crystal & functional & remark & barrier height Φ$_{Bn}$ [eV] & barrier height Φ$_{Bp}$ [eV] \\
\hline
ZrIr$_2$ contact on Cd$_2$SeTe (001) & r²SCAN with HSE06 band edges & this method failed its lab check & 0.03 & 1.07 \\